Computed values

formula & system & functional & remark & core-level Zn 2p binding-energy shift (relative to its element's mean in the defect-free film) [eV] \\
\hline
amorphous InGaZnO_x (In/Ga/Zn molar ratio 1/3/6) & Zn atom (with a share of the trapped electrons; neighbours O at 1.99, 2.05 and 2.11 Å; nearest metal Ga at 2.41 Å; 4.47 Å from the defect) at an O vacancy holding one H (charge -1; as H on metal; the missing O was bonded to 1 Ga and 3 Zn; nearest metals Ga at 1.8 Å, Zn at 2.0 Å, Zn at 2.0 Å, Zn at 2.6 Å and In at 3.3 Å) & r2SCAN ΔSCF & not checked against measurements; a learned potential made the glass; it may ionize in a larger cell; metals trap two of the electrons, and in HSE06 such forms are almost never as stable as charge +1; without the cell's charged background, about 0.2 eV higher per unit of positive charge & -0.24 \\